Computed values

When Pd$_{5}$Ag$_{4}$ [I4/mmm, No. 139] is calculated with MACE-MPA-0 (machine-learned potential), the single-crystal elastic constant C44 is 60.08 GPa, the polycrystalline Poisson's ratio ν (Hill average) is 0.343, the v$_{L}$ (polycrystal) is 3.937 km/s, the S-wave velocity of the polycrystalline material is 1.923 km/s and the Debye temperature derived from elastic moduli is 252.4 K.